Compound	Space group	Theory	Remark	Enthalpy of mixing ΔH_mix from the P-3m1 end members SnS2 and TiS2 [meV per atom]
TiSn2S6	P-31m	LDA (VWN)	doubtful: it includes the strain energy of another functional's geometry	94.06